Calculated properties

With r²SCAN ΔSCF, we obtain for a hydroxyl's O at an O vacancy holding two H (charge +2) in a-GaZnO (Ga:Zn = 1:2) (remark: a learned potential made the glass; some sites include a lasting rearrangement of the glass) an O 1s binding energy shift scatter (1σ, 7 sites) of 0.56 eV.
With LAK ΔSCF on r²SCAN geometries, we obtain for the O atom (of those within 4 Å) whose 1s level changes most at interstitial H (charge -1) in amorphous In-Ga-Zn-O (In:Ga:Zn = 2:1:1) (remark: not checked against measurements; a learned potential made the glass; some sites aren't minima in HSE06; some sites include a lasting rearrangement of the glass; most sites probably have a lower form) an O 1s binding energy shift scatter (1σ, 32 sites) of 0.39 eV.
Calculations on a hydroxyl's O at interstitial H (charge +1) in amorphous In-Ga-Zn-O (In:Ga:Zn = 4:2:3) with HSE06 ΔSCF on r²SCAN geometries (remark: a learned potential made the glass; some sites aren't minima in HSE06; some sites include a lasting rearrangement of the glass) yield an O 1s binding energy shift scatter (1σ, 24 sites) of 0.36 eV.
With HSE06 ΔSCF on r²SCAN geometries, we obtain for a hydroxyl's O at interstitial H (charge -1; with two electrons trapped on metals) in a-InGaO (In:Ga = 1:5) (remark: a learned potential made the glass; some sites may ionize in a larger cell; some sites aren't minima in HSE06; most sites include a lasting rearrangement of the glass; most sites are probably less stable than at charge +1) an O 1s binding energy shift scatter (1σ, 33 sites) of 0.50 eV.
With LAK ΔSCF on r²SCAN geometries, we obtain for the O atom (of those within 4 Å) whose 1s level changes most at an O vacancy (charge +2) in a-InGaO (In:Ga = 1:1) (remark: not checked against measurements; a learned potential made the glass; some sites aren't minima in HSE06; some sites include a lasting rearrangement of the glass) an O 1s binding energy shift scatter (1σ, 38 sites) of 0.50 eV.
Calculations on the O atom (of those within 4 Å) whose 1s level changes most at an O vacancy (charge +2) in amorphous In-Zn oxide (In:Zn = 5:1) with r²SCAN ΔSCF (remark: not checked against measurements; a learned potential made the glass; some sites aren't minima in HSE06; some sites include a lasting rearrangement of the glass) yield an O 1s binding energy shift scatter (1σ, 34 sites) of 0.37 eV.
Calculations on a hydroxyl's O at interstitial H (charge +1) in amorphous In-Ga-Zn-O (In:Ga:Zn = 1:1:4) with LAK ΔSCF on r²SCAN geometries (remark: a learned potential made the glass; most sites include a lasting rearrangement of the glass) yield an O 1s binding energy shift scatter (1σ, 23 sites) of 0.48 eV.
With LAK ΔSCF on r²SCAN geometries, we obtain for the O atom (of those within 4 Å) whose 1s level changes most at an O vacancy holding one H (charge +1) in amorphous In2O3 (remark: not checked against measurements; a learned potential made the glass; some sites include a lasting rearrangement of the glass) an O 1s binding energy shift scatter (1σ, 21 sites) of 0.31 eV.
With LAK ΔSCF on r²SCAN geometries, we obtain for the O atom (of those within 4 Å) whose 1s level changes most at an O vacancy (charge +2) in amorphous In-Zn oxide (In:Zn = 1:5) (remark: not checked against measurements; a learned potential made the glass; some sites aren't minima in HSE06; some sites include a lasting rearrangement of the glass) an O 1s binding energy shift scatter (1σ, 25 sites) of 0.41 eV.
Calculations on the O atom (of those within 4 Å) whose 1s level changes most at an O vacancy holding one H (charge +1) in amorphous In-Ga-Zn oxide (In:Ga:Zn = 5:1:6) with HSE06 ΔSCF on r²SCAN geometries (remark: not checked against measurements; a learned potential made the glass; some sites include a lasting rearrangement of the glass) yield an O 1s binding energy shift scatter (1σ, 21 sites) of 0.41 eV.
Calculations on a hydroxyl's O at an O vacancy holding two H (charge +2) in amorphous In-Ga-Zn-O (In:Ga:Zn = 2:3:1) with r²SCAN ΔSCF (remark: a learned potential made the glass; some sites include a lasting rearrangement of the glass) yield an O 1s binding energy shift scatter (1σ, 8 sites) of 0.34 eV.
Calculations on a hydroxyl's O at an O vacancy holding two H (charge +2) in a-InGaO (In:Ga = 1:2) with r²SCAN ΔSCF (remark: a learned potential made the glass; some sites aren't minima in HSE06; some sites include a lasting rearrangement of the glass) yield an O 1s binding energy shift scatter (1σ, 8 sites) of 0.42 eV.
Calculations on a hydroxyl's O at interstitial H (charge -1; with two electrons trapped on metals) in low-density amorphous InGaZnO4 (5.24 g/cm³) with LAK ΔSCF on r²SCAN geometries (remark: a learned potential made the glass; some sites may ionize in a larger cell; some sites aren't minima in HSE06; most sites include a lasting rearrangement of the glass; most sites are probably less stable than at charge +1) yield an O 1s binding energy shift scatter (1σ, 34 sites) of 0.42 eV.
With HSE06 ΔSCF on r²SCAN geometries, we obtain for the O atom (of those within 4 Å) whose 1s level changes most at an O vacancy holding one H (charge +1) in amorphous In-Ga-Zn oxide (In:Ga:Zn = 3:1:2) (remark: not checked against measurements; a learned potential made the glass; some sites aren't minima in HSE06; some sites include a lasting rearrangement of the glass) an O 1s binding energy shift scatter (1σ, 21 sites) of 0.42 eV.